First-principles data

Formula	Case	Theory	Remark	Oxygen-17 quadrupolar coupling C_Q [MHz]
amorphous 1:1:2 indium-gallium-zinc oxide	O atom (bonded to 2 Ga and 1 Zn; 3.10 Å from the defect) at an O vacancy (charge +2; the missing O was bonded to 2 Ga and 1 Zn; nearest metals Zn at 2.6 Å, Ga at 2.9 Å, Ga at 3.0 Å, Zn at 3.1 Å and Zn at 3.2 Å)	LAK on r²SCAN geometries	such values missed their lab check; a learned potential made the glass; includes a lasting rearrangement of the glass	3.77